DFT results

TlCuUTe4 [P21/m] by r2SCAN+rVV10 → average Tl Bader charge 0.52 e, average Cu Bader charge 0.15 e, average U Bader charge 1.71 e, average Te Bader charge -0.59 e
Sc2Ru [I4/mmm] by DFT-r2SCAN → incompressibility 87 GPa
NaCa2LaO4 [P2/m] by DFT-HSE06 → calculated Eg (direct) 4.28 eV, calculated band gap with SOC 4.18 eV
Mg3Ag2Ga3 [Cmcm] by DFT-r2SCAN → 4d orbital population per Ag atom (occupied states) 9.8, centroid of the occupied Ag 4d PDOS (EF = 0) -5.72 eV, 4s orbital population per Ga atom (occupied states) 1.5, centroid of the occupied Ga 4s PDOS (EF = 0) -6.46 eV, 4p orbital population per Ga atom (occupied states) 3.0, centroid of the occupied Ga 4p PDOS (EF = 0) -2.96 eV
Ba2Zr6PCl17 [I4/m] by r2SCAN+rVV10 shifted to the HSE06 gap → calculated absorption onset relative to the band gap 0.04 eV, absorption threshold for vertical transitions at α = 10 μm⁻¹ 0.88 eV, linear absorption coefficient (direct transitions, 589 nm) 0.00 per μm, theoretical maximum power conversion efficiency of a 0.5 μm thick solar cell from direct absorption 16.5 %
C10H8Cl2N8Zn [Cc] by r2SCAN+rVV10 → electron density-of-states effective mass 8.8 mₑ, electron effective density of states (Nc) at 300 K 6.6e+20 cm⁻³, energy separation between the two lowest conduction bands 0.00 eV, mh* 11 mₑ, mdh* 8.0 mₑ, 300 K effective density of valence-band states NV 5.6e+20 cm⁻³
CrTa3Se8 [P-6m2] by r2SCAN+rVV10 → mean Bader atomic volume of chromium 10.6 Å^3, mean Bader atomic volume of tantalum 13.8 Å^3, mean Bader atomic volume of selenium 26.1 Å^3
Ni3Co3S8 [R-3m] by DFT-r2SCAN → unscreened Drude plasma energy 2.98 eV, lowest volume plasmon energy Ep 22.33 eV, opaque-surface solar absorptance α_sol 49 %, VLT (10 nm film) 24 %, width of the hyperbolic region 0.00 eV, mean imaginary dielectric constant ε₂ due to interband transitions at wavelengths of 800 to 2500 nm 21
CsKMnBr4 [P21/m] by r2SCAN + spin-orbit coupling → magneto-crystalline anisotropy energy density K_MCA 0.014 MJ/m³, E_MAE 0.022 meV per magnetic atom
Mg4PuN5 [I4/m] by DFT-r2SCAN → first-neighbor distance r(Pu–N) 2.04 angstrom, first-neighbor distance r(Mg–N) 2.15 angstrom
Fr2RbYBr6 [Fm-3m] by DFT-HSE06 → calculated Eg (direct) 5.27 eV, calculated band gap with SOC 5.17 eV, calculated lowest direct bandgap including spin-orbit interaction 5.17 eV
La2IrPt3Sb4 [P-4m2] by DFT-r2SCAN → volume per atom 22.8 Å3/atom